First-principles data

We ran r²SCAN+rVV10 on Hg2TeSe in R3m and found that its net moment is 0.00 μB per atom.
When Ba2MoO4 in I4/mmm is calculated with r2SCAN, the net moment is 0.00 μB per atom.